Calculated properties

Task: estimate the HSE06 result for F on O's site in wurtzite BeO in P63mc (remark: this charge state isn't settled).
Answer: distance from the F atom to its nearest neighbour, Be (charge -3) 1.59 Å and displacement of the F atom from the lattice site (charge -3) 0.93 Å